Crystal & Case & Theory & Remark & Average high-frequency dielectric constant ε∞ \\
\hline
Gd-doped tetragonal (P42/nmc) ZrO2 with Gd on 12.5% of cation sites and compensating vacancies on 3.12% of O sites & clamped to the polar phase's (111) plane at +2% biaxial strain, in its own lowest orientation, one quasi-random Zr28Gd4O62 cell & DFT (PBEsol) & not checked against measurements; the tetragonal cell is distorted, and is tetragonal only on average & 5.36 \\
tetragonal (P42/nmc) Hf0.5Zr0.5O2 with N on 1.56% of the anion sites and F on 1.56% of the anion sites & stress-free, one quasi-random Hf16Zr16O62NF cell & hybrid DFT (HSE06) & not checked against measurements; the tetragonal cell is distorted, and is tetragonal only on average & 4.53 \\
aluminum and tantalum co-doped tetragonal-phase ZrO2 (P42/nmc), at 6.25% and 6.25% of cation sites, respectively & stress-free, one quasi-random Zr28Al2Ta2O64 cell & r2SCAN+rVV10 & not checked against measurements; the tetragonal cell is distorted, and is tetragonal only on average; the cell is held, and may deform if free & 4.99 \\
polar o-Hf0.5Zr0.5O2 with 6.25% of the cations replaced by Ga and 1.56% of the O sites left vacant as compensation & stress-free, one quasi-random Hf15Zr15Ga2O63 cell & r2SCAN+rVV10 & not checked against measurements & 4.83 \\
cation-anion co-doped m-ZrO2 (P21/c), La on 3.12% of cation sites, Cl on 1.56% of anion sites & stress-free, one quasi-random Zr31LaO63Cl cell & r2SCAN+rVV10 & not checked against measurements & 4.93 \\
Ba-doped tetragonal (P42/nmc) HfO2 with Ba on 3.12% of cation sites and compensating vacancies on 1.56% of O sites & clamped to the polar phase's (001) plane at 0% biaxial strain, in its own lowest orientation, one quasi-random Hf31BaO63 cell & r2SCAN+rVV10 & not checked against measurements; the tetragonal cell is distorted, and is tetragonal only on average & 4.71 \\
HfO2:(Lu,Nb) in the polar Pca2₁ phase, on 3.12% and 3.12% of cation sites respectively & stress-free, one quasi-random Hf30LuNbO64 cell & DFT (LDA) & not checked against measurements & 5.21 \\
HfO2:(Sc,Nb) in the polar Pca2₁ phase, on 3.12% and 3.12% of cation sites respectively & stress-free, one quasi-random Hf30ScNbO64 cell & DFT (r2SCAN) & not checked against measurements & 4.77 \\
polar orthorhombic (Pca21) HfO2 with Sc on 12.5% of the cation sites and F on 6.25% of the anion sites & stress-free, one quasi-random Hf28Sc4O60F4 cell & r2SCAN+rVV10 & not checked against measurements & 4.59 \\
Sc-doped t-Hf0.5Zr0.5O2 (P42/nmc) with 6.25% cation substitution, 1.56% charge-compensating and 1.56% uncompensated O vacancies per O site & stress-free, one quasi-random Hf15Zr15Sc2O62 cell & DFT (r2SCAN) & not checked against measurements; the tetragonal cell is distorted, and is tetragonal only on average & 5.03 \\
polar orthorhombic (Pca21) ZrO2 with Ta on 6.25% of the cation sites and N on 3.12% of the anion sites & stress-free, one quasi-random Zr30Ta2O62N2 cell & r2SCAN+rVV10 & not checked against measurements & 5.22 \\
sub-stoichiometric tetragonal Hf0.25Zr0.75O2 (P42/nmc) with 1.56% uncompensated vacancies on O sites & stress-free, one quasi-random Zr24Hf8O63 cell & DFT (LDA) & not checked against measurements & 5.75 \\
monoclinic Hf0.5Zr0.5O2 of space group P21/c doped with La (12.5% of cation sites) and Si (6.25% of cation sites), compensated by vacancies on 3.12% of O sites & stress-free, one quasi-random Hf13Zr13La4Si2O62 cell & DFT (r2SCAN) & not checked against measurements & 4.49 \\
N-substituted t-phase HfO2 (space group P42/nmc), 9.38% of anion sites N, 4.69% of O sites vacant for charge compensation & stress-free, Hf32O55N6 cell & DFT (r2SCAN) & not checked against measurements; the tetragonal cell is distorted, and is tetragonal only on average; the cell is held, and may deform if free; the atoms moved further after the cell was relaxed, which leaves some stress & 4.99 \\
tetragonal (P42/nmc) Hf0.5Zr0.5O2 with Ce on 6.25% of the cation sites & stress-free, one quasi-random Hf15Zr15Ce2O64 cell & DFT (PBEsol) & not checked against measurements & 5.56 \\
La,Ge-codoped t-ZrO2 (P42/nmc) with 12.5% La and 6.25% Ge on the cation sublattice and 3.12% of O sites vacant for charge compensation & stress-free, one quasi-random Zr26La4Ge2O62 cell & DFT (r2SCAN) & not checked against measurements; the tetragonal cell is distorted, and is tetragonal only on average & 4.89 \\